| compound | symmetry | method | result |
|---|---|---|---|
| cubic BiLiRuZr | F4̄3m | HSE06 | calculated band gap 1.10 eV |
| trigonal C₂Mo₃N₂Nb | P3̄m1 | PBEsol | density of states within about 0.2 eV of the Fermi level 0.276 states/eV per atom; shear modulus (Hill average) 238.4 GPa; Young's modulus (Hill average) 585.3 GPa; elastic constant C11 611.0 GPa; elastic constant C12 209.6 GPa; elastic constant C13 196.1 GPa |